Within DFT-r2SCAN, N_O near the a-Al<sub>2</sub>O<sub>3</sub>/a-InGa<sub>3</sub>Zn<sub>2</sub>O<sub>8</sub> interface (2.5 angstroms inside the InGa<sub>3</sub>Zn<sub>2</sub>O<sub>8</sub> (amorphous) from interface 1) (remark: one site in one model; a metastable level in HSE06; the glass itself may hold the carrier; includes a wider rearrangement of the stack; the same calculation in HSE06 missed its lab check) is found to have a Fermi level above the amorphous InGa<sub>3</sub>Zn<sub>2</sub>O<sub>8</sub> VBM at which charge states +1 and 0 have equal formation energy of 0.89 eV.

near-interfacial O_i defect in an a-HfO<sub>2</sub>/a-InGa<sub>3</sub>Zn<sub>2</sub>O<sub>8</sub> stack (interface 2, depth 0.0 Å (a-HfO<sub>2</sub>), coordinated by 2 O at charge +2 and by 2 Hf, 1 In, 1 Zn at charge -2) was studied in HISS (remark: one site in one model; a metastable level in HSE06; includes a wider rearrangement of the stack; the defect moves or rebonds away from this site; not converged with the cell's size; the same calculation in HSE06 missed its lab check), where its Fermi level above the amorphous InGa<sub>3</sub>Zn<sub>2</sub>O<sub>8</sub> VBM at which charge states 0 and -1 have equal formation energy equals 2.53 eV and its Fermi level above the amorphous InGa<sub>3</sub>Zn<sub>2</sub>O<sub>8</sub> VBM at which charge states -1 and -2 have equal formation energy equals 2.07 eV.